Calculated properties

otherwise H-covered Si(111), band of the Si-Si stretch of SiH3 bonded to Si (mixed with the motion of the slab's own bonds; one mode per cell) at the reacting site after the step SiH4(g) → SiH3* + H* (at two neighbouring top atoms (bare Si and bare Si)), 1.2 nm² cell / r²SCAN+rVV10 (remark: the product may have lower forms) / harm. freq.: 458 cm^-1 / vibrational wavenumber in the harmonic approximation with hydrogen exchanged for deuterium: 447 cm^-1
α-cristobalite SiO2(101) surface with 4.9 single silanol groups per nm², band of the O-H stretch of OH bonded to Hf (one mode per cell) at the reacting site after the step Hf-O-H* + ZrCl4 → Hf-O-ZrCl3* + HCl (earlier: HfCl4 binds at O-H and loses Cl as HCl, then H2O replaces the grafted group's Cl with OH, releasing HCl (three times)), 1.6 nm² per periodic cell / r²SCAN+rVV10 (remark: such values missed their lab check in r2SCAN+rVV10; the product may have lower forms) / harm. freq.: 3861 cm^-1 / anharmonic wavenumber ν̃_anh (Morse approximation): 3675 cm^-1 / vibrational wavenumber in the harmonic approximation with hydrogen exchanged for deuterium: 2813 cm^-1